First-principles data

The 151Eu Mössbauer effect in skutterudite EuFe₄P₁₂ was studied in DFT (r2SCAN), where its europium isomer shift referenced to EuF₃ equals -6.7 mm/s and its Eu quadrupole coupling constant equals 0.00 mm/s. The 151Eu Mössbauer effect in Cu4 Eu1 P3 [P4/mmm] was studied in DFT (r2SCAN), where its europium isomer shift referenced to EuF₃ equals -9.0 mm/s, its Eu quadrupole coupling constant equals 1.05 mm/s, its electric field gradient V_zz at Eu equals 0.84 ×10²¹ V/m² and its EFG asymmetry parameter η at the Eu site equals 0.00. Within DFT (r2SCAN), the 151Eu Mössbauer effect in B4 Eu1 Ru4 [I4₁/acd] is found to have a europium isomer shift referenced to EuF₃ of -3.2 mm/s. The 151Eu Mössbauer effect in Eu1 In1 Pt4 [F-43m] was studied in DFT (r2SCAN), where its europium isomer shift referenced to EuF₃ equals -6.6 mm/s and its Eu quadrupole coupling constant equals 0.00 mm/s. Within r²SCAN+rVV10, the 151Eu Mössbauer effect in Eu1 Mn2 O8 [P-3m1] is found to have a europium isomer shift referenced to EuF₃ of -3.7 mm/s. The 151Eu Mössbauer effect in Eu1 Ni1 Si2 [Cmcm] was studied in DFT (r2SCAN), where its europium isomer shift referenced to EuF₃ equals -6.4 mm/s, its Eu quadrupole coupling constant equals 8.04 mm/s, its electric field gradient V_zz at Eu equals 6.40 ×10²¹ V/m² and its EFG asymmetry parameter η at the Eu site equals 0.20. The 151Eu Mössbauer effect in As4 Eu1 Mg5 [P-3m1] was studied in DFT (r2SCAN), where its europium isomer shift referenced to EuF₃ equals -11.2 mm/s, its Eu quadrupole coupling constant equals -2.06 mm/s, its electric field gradient V_zz at Eu equals -1.64 ×10²¹ V/m² and its EFG asymmetry parameter η at the Eu site equals 0.00. The 151Eu Mössbauer effect in Ba1 Eu1 Hg1 Te3 [Cmcm] was studied in r²SCAN+rVV10, where its europium isomer shift referenced to EuF₃ equals -11.9 mm/s, its Eu quadrupole coupling constant equals -3.83 mm/s, its electric field gradient V_zz at Eu equals -3.05 ×10²¹ V/m² and its EFG asymmetry parameter η at the Eu site equals 0.54. Within r²SCAN+rVV10, the 151Eu Mössbauer effect in Eu1 P1 Sn1 [P4/nmm] is found to have a europium isomer shift referenced to EuF₃ of -8.5 mm/s, a Eu quadrupole coupling constant of 17.51 mm/s, an electric field gradient V_zz at Eu of 13.9 ×10²¹ V/m² and an EFG asymmetry parameter η at the Eu site of 0.00. Within DFT (r2SCAN), the 151Eu Mössbauer spectrum of EuYbSi4N7 [P63mc] is found to have a europium isomer shift referenced to EuF₃ of -11.9 mm/s. Within r²SCAN+rVV10, the 151Eu Mössbauer effect in Cd2 Eu1 Sb2 [P-3m1] is found to have a europium isomer shift referenced to EuF₃ of -11.9 mm/s, a Eu quadrupole coupling constant of 2.11 mm/s, an electric field gradient V_zz at Eu of 1.68 ×10²¹ V/m² and an EFG asymmetry parameter η at the Eu site of 0.00. Within DFT (r2SCAN), the 151Eu Mössbauer effect in Er2 Eu1 S4 [Pnma] is found to have a europium isomer shift referenced to EuF₃ of -12.6 mm/s, a Eu quadrupole coupling constant of -2.01 mm/s, an electric field gradient V_zz at Eu of -1.60 ×10²¹ V/m² and an EFG asymmetry parameter η at the Eu site of 0.36. The 151Eu Mössbauer effect in Cs2 Eu1 Sb2 Sr1 [P-4m2] was studied in r²SCAN+rVV10, where its europium isomer shift referenced to EuF₃ equals -10.1 mm/s, its Eu quadrupole coupling constant equals 8.29 mm/s, its electric field gradient V_zz at Eu equals 6.60 ×10²¹ V/m² and its EFG asymmetry parameter η at the Eu site equals 0.00. The 151Eu Mössbauer spectrum of EuB4O7 [Pmn21] was studied in DFT (r2SCAN), where its europium isomer shift referenced to EuF₃ equals -15.1 mm/s, its Eu quadrupole coupling constant equals 8.05 mm/s, its electric field gradient V_zz at Eu equals 6.40 ×10²¹ V/m² and its EFG asymmetry parameter η at the Eu site equals 0.83. The 151Eu Mössbauer effect in Eu2 Li6 P5 [I4/mmm] was studied in DFT (r2SCAN), where its europium isomer shift referenced to EuF₃ equals -9.7 mm/s, its Eu quadrupole coupling constant equals 8.45 mm/s, its electric field gradient V_zz at Eu equals 6.72 ×10²¹ V/m² and its EFG asymmetry parameter η at the Eu site equals 0.00. The 151Eu Mössbauer effect in Cs1 Eu1 Mg1 Te3 [Cmcm] was studied in r²SCAN+rVV10, where its europium isomer shift referenced to EuF₃ equals -5.7 mm/s, its Eu quadrupole coupling constant equals 2.43 mm/s, its electric field gradient V_zz at Eu equals 1.93 ×10²¹ V/m² and its EFG asymmetry parameter η at the Eu site equals 0.89. Within DFT (r2SCAN), the 151Eu Mössbauer spectrum of EuPtSb [Pnma] is found to have a europium isomer shift referenced to EuF₃ of -8.5 mm/s. Within DFT (r2SCAN), the 151Eu Mössbauer effect in Ba6 Cl2 Eu1 F12 [P-6] is found to have a europium isomer shift referenced to EuF₃ of -14.9 mm/s, a Eu quadrupole coupling constant of 13.64 mm/s, an electric field gradient V_zz at Eu of 10.9 ×10²¹ V/m² and an EFG asymmetry parameter η at the Eu site of 0.00. The 151Eu Mössbauer effect in Eu1 F7 Na3 [Cm] was studied in DFT (r2SCAN), where its europium isomer shift referenced to EuF₃ equals 9.7 mm/s. The 151Eu Mössbauer effect in C₁₂H₁₂EuNaO₁₂ [C222₁] was studied in r²SCAN+rVV10, where its europium isomer shift referenced to EuF₃ equals 1.5 mm/s. Within DFT (r2SCAN), the 151Eu Mössbauer effect in Be13 Eu1 [Fm-3c] is found to have a europium isomer shift referenced to EuF₃ of -4.9 mm/s and a Eu quadrupole coupling constant of 0.00 mm/s. The 151Eu Mössbauer effect in Al1 Eu1 F5 [Immm] was studied in DFT (r2SCAN), where its europium isomer shift referenced to EuF₃ equals -15.5 mm/s, its Eu quadrupole coupling constant equals 13.50 mm/s, its electric field gradient V_zz at Eu equals 10.7 ×10²¹ V/m² and its EFG asymmetry parameter η at the Eu site equals 0.77. Within DFT (r2SCAN), the 151Eu Mössbauer spectrum of LaEu2PdPt2Pb3 [Amm2] is found to have a europium isomer shift referenced to EuF₃ of -7.8 mm/s, a Eu quadrupole coupling constant of 6.02 mm/s, an electric field gradient V_zz at Eu of 4.79 ×10²¹ V/m² and an EFG asymmetry parameter η at the Eu site of 0.07. Within DFT (r2SCAN), the 151Eu Mössbauer effect in Br1 Eu1 H1 O1 [C2/m] is found to have a europium isomer shift referenced to EuF₃ of -13.3 mm/s, a Eu quadrupole coupling constant of 16.59 mm/s, an electric field gradient V_zz at Eu of 13.2 ×10²¹ V/m² and an EFG asymmetry parameter η at the Eu site of 0.56. Within DFT (r2SCAN), the 151Eu Mössbauer effect in Eu2 H6 Ni1 [I4/mmm] is found to have a europium isomer shift referenced to EuF₃ of -8.6 mm/s, a Eu quadrupole coupling constant of -2.84 mm/s, an electric field gradient V_zz at Eu of -2.26 ×10²¹ V/m² and an EFG asymmetry parameter η at the Eu site of 0.00. Within r²SCAN+rVV10, the 151Eu Mössbauer spectrum of Cs2EuBr2Cl2 [I4/mmm] is found to have a europium isomer shift referenced to EuF₃ of -13.0 mm/s, a Eu quadrupole coupling constant of 3.49 mm/s, an electric field gradient V_zz at Eu of 2.77 ×10²¹ V/m² and an EFG asymmetry parameter η at the Eu site of 0.00. Within DFT (r2SCAN), the 151Eu Mössbauer spectrum of EuCuTeO6 [P-31c] is found to have a europium isomer shift referenced to EuF₃ of 0.8 mm/s. The 151Eu Mössbauer effect in Eu1 F8 Li1 U1 [I-4] was studied in DFT (r2SCAN), where its europium isomer shift referenced to EuF₃ equals -3.1 mm/s. The 151Eu Mössbauer effect in Cu1 Eu1 S3 Sc1 [Cmcm] was studied in DFT (r2SCAN), where its europium isomer shift referenced to EuF₃ equals -12.2 mm/s, its Eu quadrupole coupling constant equals 4.67 mm/s, its electric field gradient V_zz at Eu equals 3.72 ×10²¹ V/m² and its EFG asymmetry parameter η at the Eu site equals 0.69. The 151Eu Mössbauer effect in Eu1 F1 O1 [R-3m] was studied in DFT (r2SCAN), where its europium isomer shift referenced to EuF₃ equals 1.2 mm/s. The 151Eu Mössbauer effect in As2 Ba1 Eu1 Mg1 [Cmc2₁] was studied in r²SCAN+rVV10, where its europium isomer shift referenced to EuF₃ equals -9.4 mm/s, its Eu quadrupole coupling constant equals 11.60 mm/s, its electric field gradient V_zz at Eu equals 9.23 ×10²¹ V/m² and its EFG asymmetry parameter η at the Eu site equals 0.15. Within DFT (r2SCAN), the 151Eu Mössbauer effect in As2 Ba2 Eu1 O8 [R-3m] is found to have a europium isomer shift referenced to EuF₃ of -15.5 mm/s, a Eu quadrupole coupling constant of -26.51 mm/s, an electric field gradient V_zz at Eu of -21.1 ×10²¹ V/m² and an EFG asymmetry parameter η at the Eu site of 0.00.